{"compound": "AlEr₂Fe₃", "space_group": "R3̄m, no. 166", "system": "(022̄1) face", "method": "r²SCAN", "WF [eV]": 3.57}
{"compound": "WC-type VN", "space_group": "P-6m2", "system": "(11-20) surface", "method": "r²SCAN", "WF [eV]": 4.18, "measured": "VN (Fm-3m): work function 3.56 eV"}
{"compound": "Ge₂HgSb₂", "space_group": "R3̄m, no. 166", "system": "(101̄1) face", "method": "r²SCAN+rVV10", "WF [eV]": 4.57}
{"compound": "Al₅Mn₄Ru", "space_group": "Pmmm, no. 47", "system": "(103) face", "method": "r²SCAN", "WF [eV]": 4.31}
{"compound": "Li3ZnAl2", "space_group": "I41/amd", "system": "(100) surface", "method": "r²SCAN", "WF [eV]": 3.99}
{"compound": "Ga₂PrZn₂", "space_group": "I4/mmm, no. 139", "system": "(101) face", "method": "r²SCAN", "WF [eV]": 3.24}
{"compound": "N₉ScTi₉", "space_group": "P1̄, no. 2", "system": "(103) face", "method": "r²SCAN", "WF [eV]": 2.75}
{"compound": "BiFeO", "space_group": "P2/c, no. 13", "system": "(301̄) face", "method": "r²SCAN+rVV10", "WF [eV]": 4.13}
{"compound": "RbSn₂Tl₂", "space_group": "I4/mmm, no. 139", "system": "(101) face", "method": "r²SCAN+rVV10", "WF [eV]": 2.85}
{"compound": "RhB", "space_group": "P63/mmc", "system": "(10-12) surface", "method": "r²SCAN", "WF [eV]": 4.99}
{"compound": "NdGeSi", "space_group": "Imma", "system": "(105) surface", "method": "r²SCAN", "WF [eV]": 3.69}
{"compound": "Ge₅Te₆", "space_group": "C2/m, no. 12", "system": "(010) face", "method": "r²SCAN+D4", "WF [eV]": 4.90}
{"compound": "C₄Nb₄Sc", "space_group": "I4/m, no. 87", "system": "(100) face", "method": "r²SCAN", "WF [eV]": 3.26}
{"compound": "ordered ScMg₀.₅Zn₁.₅", "space_group": "P3̄m1, no. 164", "system": "(101̄0) face", "method": "r²SCAN", "WF [eV]": 3.78}
{"compound": "MgPt₂", "space_group": "Fd3̄m, no. 227", "system": "(311) face", "method": "r²SCAN", "WF [eV]": 4.59}
{"compound": "Sb₃Sc₃Zr₂", "space_group": "P6₃/mcm, no. 193", "system": "(112̄2) face", "method": "r²SCAN+rVV10", "WF [eV]": 3.61}